A neutral missing Zr atom (VZr) (site 1 of 3) in Zr3Nb4N7 in Cm (42-atom supercell, elemental reference states) was studied in DFT (r2SCAN), where its energy of formation equals 2.15 eV.

Within DFT (LDA), a neutral P self-interstitial (P_i) in Ga3PAs2 in Pm (24-atom supercell, elemental reference states) (remark: doubtful: it includes the strain energy of another functional's geometry) is found to have an energy of formation of 2.83 eV.

A neutral missing In atom (VIn) (site 1 of 2) in ScIn2AlN4 in P2/m (32-atom supercell, elemental reference states) was studied in DFT (r2SCAN) (remark: doubtful), where its energy of formation equals 3.61 eV.

A neutral O interstitial defect (O_i) in NaSrRhF6 in P312 (27-atom supercell, elemental reference states) was studied in hybrid DFT (HSE06), where its energy of formation equals 2.22 eV.

A neutral Li interstitial defect (Li_i) in Rb2KOCl in Cmcm (30-atom supercell, elemental reference states) was studied in r²SCAN+rVV10 (remark: doubtful: it includes the strain energy of another functional's geometry), where its energy of formation equals 0.21 eV.

Within r²SCAN+rVV10, a neutral missing Sr atom (VSr) in SrIn5 in P6/mmm (36-atom host supercell, Sr-rich regime) (remark: doubtful) is found to have an energy of formation of 2.31 eV.

Neutral In on the As site (InAs) (site 3 of 3) in In4Ga2As3Sb3 in P1 (36-atom supercell, elemental reference states) was studied in DFT (PBEsol) (remark: doubtful), where its energy of formation equals 1.75 eV.

A neutral Nb-on-Te antisite (next to 3 Cu and 1 Nb) in Cu6NbWTe8 in P-4m2 (32-atom cell, from the pure elements) was studied in hybrid DFT (HSE06) (remark: doubtful: it includes the strain energy of another functional's geometry), where its energy of formation equals 4.75 eV.

Within DFT (r2SCAN), a neutral missing Mo atom (VMo) in Nb4MoCN4 in P3m1 (40-atom supercell, elemental reference states) is found to have an energy of formation of 5.03 eV.

Neutral Mo on the Pt site (MoPt) (site 5 of 5) in MoCoPt14 in P4/mmm (32-atom supercell, elemental reference states) was studied in DFT (r2SCAN), where its energy of formation equals -0.88 eV.

Within DFT (PBEsol), a neutral Mo-on-Sn antisite (3-fold site) in MoSn3S4Te4 in Cm (24-atom cell, from the pure elements) is found to have an energy of formation of -0.50 eV.

A neutral missing Rb atom (VRb) in Rb2PdF3Br in Amm2 (28-atom supercell, elemental reference states) was studied in DFT (r2SCAN), where its energy of formation equals 4.70 eV.